First-principles data

r2SCAN+U gives Na₂MnPd₂O₆ [No. 12] a valence-band hole effective mass at an angle of 6° to a of 3.5 m₀ and a hole effective mass perpendicular to that direction of 19 m₀. r2SCAN+U gives Sr₇Mn₄O₁₂ [No. 14] a hole effective mass along c of 1.5 m₀ and a m_h* (⊥ bc plane) of 5.7 m₀. r2SCAN+U+rVV10 predicts that CoBr₂·2H₂O [No. 12] has a hole effective mass along c of 0.38 m₀ and a m_h* (⊥ bc plane) of 31 m₀. r2SCAN+rVV10 predicts that CsRbNiH₆ [No. 156] has a m* of holes parallel to the (001) plane of 6.0 m₀ and a hole effective mass along c of 5.0 m₀.